At the r2SCAN level, neutral v_Cu in cubic Ir4Cu3O12 (space group Im-3) (calculated in a cell of 38 atoms) shows an average outward displacement of the defect's nearest neighbors of 0.044 angstrom and a largest displacement of a host atom of 0.091 angstrom.

At the r2SCAN level, neutral Ag_Y in cubic YAg5 (space group F-43m) (calculated in a cell of 24 atoms) shows an average outward displacement of the defect's nearest neighbors of -0.020 angstrom and a largest displacement of a host atom of 0.033 angstrom.

At the r2SCAN level, neutral v_Bi in rhombohedral YCd2BiO6 (space group R3) (calculated in a cell of 40 atoms) shows an average outward displacement of the defect's nearest neighbors of 0.219 angstrom and a largest displacement of a host atom of 0.423 angstrom.

At the r2SCAN level, neutral Sc_Ta in monoclinic ScHf2TaC4 (space group P2/m) (calculated in a cell of 32 atoms) shows an average outward displacement of the defect's nearest neighbors of 0.071 angstrom and a largest displacement of a host atom of 0.081 angstrom.

At the r2SCAN level, neutral v_C (site 1 of 2) in monoclinic Zr6AlC4 (space group P21/m) (calculated in a cell of 44 atoms) shows an average outward displacement of the defect's nearest neighbors of 0.075 angstrom and a largest displacement of a host atom of 0.121 angstrom.

According to r2SCAN, neutral Pd_La in tetragonal LaPdMnGe2 (space group I-4m2) (calculated in a cell of 25 atoms) has an average outward displacement of the defect's nearest neighbors of -0.005 angstrom and a largest displacement of a host atom of 0.135 angstrom.

According to r2SCAN, neutral v_Nb in cubic NbCr (space group Pm-3m) (calculated in a cell of 32 atoms) has an average outward displacement of the defect's nearest neighbors of -0.023 angstrom and a largest displacement of a host atom of 0.039 angstrom.

According to r2SCAN, neutral v_Ga (site 1 of 2) in monoclinic In5Ga2PSb6 (space group Cm) (calculated in a cell of 42 atoms) has an average outward displacement of the defect's nearest neighbors of -0.211 angstrom and a largest displacement of a host atom of 0.402 angstrom.

According to r2SCAN, neutral v_Se (site 1 of 2) in monoclinic TiSn3S4Se4 (space group C2) (calculated in a cell of 24 atoms) has an average outward displacement of the defect's nearest neighbors of 0.175 angstrom and a largest displacement of a host atom of 0.409 angstrom.

According to r2SCAN, neutral Ga_As (next to 2 Al, 1 Ga and 1 In) in monoclinic InGaAlAs3 (space group C2) (calculated in a cell of 36 atoms) has an average outward displacement of the defect's nearest neighbors of 0.012 angstrom and a largest displacement of a host atom of 0.084 angstrom.

At the r2SCAN level, neutral v_Se (next to 4 Cd) in monoclinic Cd4ZnS3Se2 (space group Cm) (calculated in a cell of 30 atoms) shows an average outward displacement of the defect's nearest neighbors of -0.335 angstrom and a largest displacement of a host atom of 0.645 angstrom.

At the r2SCAN level, neutral Fe_Ti in tetragonal Ti2FeRh5B2 (space group P4/mbm) (calculated in a cell of 40 atoms) shows an average outward displacement of the defect's nearest neighbors of 0.002 angstrom and a largest displacement of a host atom of 0.053 angstrom.